Simulation summary

Crystal  Symmetry  Case  Functional  Remark  log10 of the oxygen solubility (atoms per host atom) at 100 °C  log10 of the oxygen solubility (atoms per host atom) at 400 °C  log10 of the oxygen solubility (atoms per host atom) at 800 °C
tungsten  Pm-3n, cubic  oxygen in an interstitial position, H2O and H2 partial pressures of 1 bar each, compound formation neglected  r²SCAN+rVV10 on rescaled r²SCAN geometries  the same calculation in r2SCAN missed its lab check on heats of solution  -27.2  -16.2  -10.9
tantalum monocarbide  Fm-3m, cubic  oxygen in an interstitial position, H2O and H2 partial pressures of 1 bar each, compound formation neglected  PBEsol on rescaled r²SCAN geometries  not checked against measurements  -64.2  -36.4  -23.4
ruthenium aluminide  Pm-3m, cubic  oxygen in an interstitial position, H2O and H2 partial pressures of 1 bar each, compound formation neglected  PBEsol on rescaled r²SCAN geometries  not checked against measurements  -24.7  -14.6  -9.7
tantalum metal  Im-3m, cubic  O trapped at a vacancy, equilibrated vacancies, P_H2O = P_H2 = 1 bar, provided no compound phase forms  DFT-r2SCAN  not checked against measurements  -5.8  -3.8  -2.7